Pd$_{3}$Al (#139) / BLYP (remark: doubtful: it includes the strain energy of another functional's geometry) / formation energy from the elements: -0.57 eV per atom